DFT results

Compound & Space group & experiment & Functional & Result \\
\hline
BaIr$_3$Ga$_2$ & P6/mmm & - & r²SCAN & ΔH$_f$ -0.5 eV/atom \\
Li2CaGeO4 & I-42m & - & r²SCAN & electronic dielectric constant 3.12; lowest optical phonon frequency 185 cm^-1; maximum zone-center phonon frequency with LO-TO splitting 819 cm^-1; polar coupling factor 1/ε(∞) − 1/ε(0) 0.215 \\
Hg$_2$CdP$_2$ & I2$_1$2$_1$2$_1$ & - & HSE06 & calculated VBM–CBM gap 3.3 eV \\
ZrV$_2$O$_6$Br$_2$ & P-3 & - & r²SCAN & theoretical density 2.54 g cm⁻³; E$_{coh}$ 5.67 eV/atom \\
PdPt3S4 & P42/m & - & r2SCAN+rVV10 & volume per atom 17 Å³/atom \\
ZnBeBr7Cl & C2/c & - & r2SCAN, of the electrons alone, at long wavelengths & optical birefringence 0.900; refractive index 2.027 \\
MgAuIn$_4$ & P4/nbm & - & r²SCAN & volume per atom 23 Å³/atom \\
Ti$_3$C$_2$N & P6$_3$/mmc & - & r²SCAN & ΔH$_f$ -1.3 eV/atom \\
K$_3$Cu$_8$Te$_{10}$ & Immm & - & r²SCAN & volume per atom 27 Å³/atom \\
ScNiP & F-43m & - & r²SCAN & theoretical density 4.96 g cm⁻³; energy relative to competing phases 137 meV/atom; E$_{coh}$ 5.17 eV/atom \\
Li$_2$TlB$_2$ & R-3m & - & r2SCAN+rVV10 & volume per atom 14 Å³/atom \\
Li$_2$Pd$_3$Cu & P-3m1 & - & r²SCAN & total magnetic moment per atom 0.0 μB/atom \\
ZnIn$_4$SeS$_4$ & R3m & - & HSE06 & calculated min. direct gap 0.69 eV \\
ZnO & F-43m & band gap = 3.27 eV (zinc blende) & HSE06 & calculated VBM–CBM gap 2.4 eV \\
NaAg2 & Fd-3m & - & r²SCAN & theoretical density 6.40 g cm⁻³; DOS at the Fermi level 0.29 per eV per atom \\
In$_2$TeSe & P-6m2 & - & HSE06 & calculated min. direct gap 0.70 eV \\
CuHgAlCl$_6$ & C2 & - & r2SCAN+D4 & calculated VBM–CBM gap 1.3 eV \\
Na2MgSiO4 & Pna21 & - & DD-r2SCANH & calculated VBM–CBM gap 8.2 eV \\
BaSb2O4 & C2/m & - & r²SCAN & total magnetic moment per atom 0.0 μB/atom \\
TlAuCl$_4$ & C2/c & - & HSE06 & calculated min. direct gap 2.41 eV \\
CuScSe2 & P3m1 & - & a calculation of effective masses (r2SCAN on HSE06+D3's structure, without spin-orbit coupling) & minimum eigenvalue of the hole effective-mass tensor 0.50 m0; m$_h$* along the heaviest direction 0.67 m0; VB1–VB2 splitting at the VBM 0.00 eV; smallest vertical gap to the next band up among states near the conduction band edge 1.35 eV; minimum energy spacing between the highest and second-highest valence bands near the band edge 0.00 eV; direction-averaged effective mass of electrons or holes, whichever is heavier (r2SCAN) 0.77 m0 \\
Ba(IO3)2 & Cm & - & at 0 K, r2SCAN & largest component of the clamped Pockels tensor 17.17 pm/V; maximum clamped electro-optic figure of merit n³r 104.0 pm/V; maximum clamped n³r/ε (ε along the applied field) 13.87 pm/V \\
PtTe & R-3m & - & r²SCAN & phonon-limited resistivity along the most conductive direction at 300 K 18.37 μΩ-cm; resistivity anisotropy ρ$_{max}$/ρ$_{min}$ 4.64; phonon-limited resistivity at 77 K from the Ziman formula (r2SCAN) 5.19 μΩ-cm; phonon-limited (1/ρ)(dρ/dT) at T = 300 K from r2SCAN 0.345 % per K; Drude mean free time of electrons at 300 K from the r2SCAN functional 9.6 fs; plasma energy ħω_p (r2SCAN) 4.52 eV \\
SrScTl$_2$ & Fm-3m & - & r²SCAN & total magnetic moment per atom 0.0 μB/atom \\
ScNb$_3$O$_6$ & P6$_3$22 & - & r²SCAN & static ε$_r$ 15 \\
Ac2Cu2I & P-6m2 & - & PBEsol with the coupling to phonons & Sommerfeld coefficient 9.63 mJ/(mol K²) \\
PbSnF4 & Aem2 & - & a switching path (energies and Berry phases in r2SCAN+rVV10) & theoretical polarization switching field 1.5 MV/cm \\
Ba$_2$GeSb$_4$S$_{10}$ & P4$_2$/mbc & - & r2SCAN+rVV10 & static ε$_r$ 20 \\
W2XeS4 & P-6m2 & - & r2SCAN+rVV10 & VB1–VB2 splitting at the VBM 1.17 eV; smallest vertical gap to the next band up among states near the conduction band edge 0.21 eV; min[E$_{VB1}$(k) − E$_{VB2}$(k)] for the top two valence bands near the VBM 0.88 eV \\
Ca3MgHg4 & Im-3m & - & r²SCAN & ΔH$_f$ -0.5 eV/atom \\
Mn$_3$SeS$_2$ & P6$_3$/mmc & - & r2SCAN+rVV10 & total magnetic moment per atom 0.0 μB/atom \\
YHgTlPb & P4/mmm & - & r²SCAN & total magnetic moment per atom 0.0 μB/atom \\